Calculated properties

cubic Co (Fm-3m)
functional: PBEsol
total magnetic moment per atom: 1.63 μB/atom
lab value: saturation moment per atom 1.7 μB (fcc, bulk phase value)

monoclinic HfTiO<sub>4</sub> (P2/c), (001) surface plane, t<sub>film</sub> = 7.7 Å
functional: HSE06
calculated minimum direct energy gap: 3.791 eV

alpha-Ta<sub>2</sub>C, neutral vacant C site, 27 atoms per supercell
functional: PBE
DOS within ~0.4 eV of E<sub>F</sub>: 0.393 states/eV per atom

MgZn2O3 (P3m1), neutral Zn vacancy (site 2 of 4), 36-atom cell, from the pure elements
functional: SevenNet-0 (machine-learned potential)
energy of formation: 5.28 eV